Simulation summary

At the r2SCAN level, Ca2CuRhN2 in Pmmm shows an electronic density of states at the Fermi level N(EF) of 0.39 per eV per atom.
At the r2SCAN+rVV10 level, Li2In2GeSe6 in Cc shows a Se 4p electron count per atom (filled states) of 4.6 and an occupied Se 4p band center relative to the valence band maximum of -1.85 eV.